Simulation summary

Crystal, System, Method, Remark, "E_seg^FS, interstitial solute from bulk MoSi2 to the MoSi2 fracture surface (negative = bound) [eV]"
interstitial C at the coincidence interface of tetragonal MoSi2(110) with N-terminated wurtzite AlN(000-1), "one solute atom per 0.71 nm², matched at 4:9 surface cells, rotated by 0.1°, AlN strained by -2.8% and -3.1%", r²SCAN, "not checked against measurements; an idealized interface, with no sites tried inside the AlN; the fracture surfaces are metastable; the conductor would break within itself first", -5.31